intermediate IM2 in the attack of H₃PO₄ on Al(OH)₂(H₂O)-PH₂ (a molecular model of AlP) leading to Al–P cleavage in water, 3 further explicit waters, etchant at 1 mol/L, a path on which the metal first binds the new group; at this point: with the bond whole and a new group other than water on the metal; ωB97M-V/SMD//B3LYP-D4; Wiberg bond index (WBI) for the Al-P bond to the departing group: 0.81; net atomic charge of the aluminum centre from intrinsic atomic orbitals: 1.28 e; net atomic charge of the leaving P from IAO population analysis: -0.37 e